First-principles data

rSCAN gives In3Al2GaN6 (P31m) a m_e* of 0.15 m0.
r²SCAN+rVV10 gives an atomically thin sheet of α-mercurous molybdate (1 monolayer) a calculated min. direct gap of 2.811 eV.